First-principles data

Formula  Symmetry  System  Method  Remark  Result  experimental value
Hf2CuGe2  C2/m  (100) surface, 8.9 Å film  TASK  -  DOS within ~0.2 eV of E_F 0.490 states/eV per atom  -
BaMgAg  I4/mmm, no. 139  -  PBEsol+D3(BJ)  -  DOS within ~0.2 eV of E_F 0.749 states/eV per atom  -
VMo3Ga2C2  P3m1  -  DFT-r2SCAN  -  DOS within ~0.2 eV of E_F 0.640 states/eV per atom  -
Nb3Ni2  I4/mmm, no. 139  (110) facet, 4.5 Å slab  DFT-PBEsol  -  DOS within ~0.2 eV of E_F 1.226 states/eV per atom  -
Ru2Ni3Al5  Cmmm, no. 65  (100) facet, 4.1 Å slab  DFT-r2SCAN  -  DOS within ~0.2 eV of E_F 0.686 states/eV per atom  -
Ti2In3  P4/m, no. 83  -  mBEEF  -  DOS within ~0.2 eV of E_F 0.602 states/eV per atom  -
TiNb  P4/mmm, no. 123  (110) facet, 7.2 Å slab  r2SCAN+SOC  -  DOS within ~0.2 eV of E_F 1.641 states/eV per atom  -
SrMgPd  -  (100) film, ≈8 Å thick, Pd → Ni substitution at the outermost Pd sites  DFT-HSE06  -  DOS within ~0.2 eV of E_F 0.349 states/eV per atom  -
NiHfAs2  P4/nmm, no. 129  -  DFT (LDA)  -  DOS within ~0.2 eV of E_F 0.482 states/eV per atom; Voigt–Reuss–Hill shear modulus 68.55 GPa; polycrystalline Young's modulus (Hill) 179.5 GPa; elastic stiffness c11 239.7 GPa; elastic stiffness c12 110.3 GPa; elastic stiffness c13 122.9 GPa  -
Mg6Ir2Ag  P-3m1, no. 164  (10-10) facet, 7.9 Å slab  DFT-r2SCAN  doubtful  DOS within ~0.2 eV of E_F 0.401 states/eV per atom  -
RhPt  -  (10-11) film, film thickness ~9 Å, {533}-oriented with respect to the parent cubic axes, Ag in place of the outermost Pt  mBEEF  -  DOS within ~0.2 eV of E_F 1.403 states/eV per atom  -
NiAu  P4/nmm, no. 129  (001) facet, 6.9 Å slab  optPBE-vdW  -  DOS within ~0.2 eV of E_F 1.111 states/eV per atom; spin polarisation in the vicinity of the Fermi level -66.03 %; maximum spin magnetic moment on a single atom 0.557 Bohr magnetons  -
Eu  P63/mmc, no. 194  -  OFR2  -  DOS within ~0.2 eV of E_F 2.314 states/eV per atom; Fermi-surface average of v_F 1.962 10⁵ m/s; spin polarisation in the vicinity of the Fermi level 48.09 %; maximum spin magnetic moment on a single atom 6.507 Bohr magnetons  Eu (phase not stated): ordered moment 5.9 μB (for Eu, 4.2 K, neutron diffraction)
YNiAl4Ge2  R-3m, no. 166  (11-20) facet, 8.1 Å slab  DFT-r2SCAN  -  DOS within ~0.2 eV of E_F 0.430 states/eV per atom  -
LaPdIn2  -  (001) film, about 11 Å thick, with Zn for the outermost In  HISS  -  DOS within ~0.2 eV of E_F 0.558 states/eV per atom  -
Pt3Ag2  I4/mmm, no. 139  (101) facet, 8.3 Å slab  GAM  -  DOS within ~0.2 eV of E_F 0.860 states/eV per atom  -